Crystal & Symmetry & Case & measured & Functional & Remark & Calculated minimum direct band gap [eV] \\
\hline
Bi$_{2}$SbGaTe$_{6}$ & Cm & - & - & r²SCAN+rVV10 & doubtful: the gap is so narrow that the bands may be crossed or inverted & 0.601 \\
InGa2P3 & Cmc21 & (110) surface, 3.9 Å film & - & PBEsol+D3 & - & 2.287 \\
zinc-blende CdS & F-43m & - & band gap 2.42 eV (sphalerite, 298 K) & HSE06@PBE & - & 1.918 \\
MgHf2O5 & Cmcm & (001) surface, 5.2 Å film & - & DFT (PBEsol) & - & 3.648 \\